{"formula": "Rb2HfBr4I2", "sg": "C2/m", "case": "+2.4% uniaxial strain along [010]", "xc": "DFT-PBEsol", "static dielectric constant": 8.5}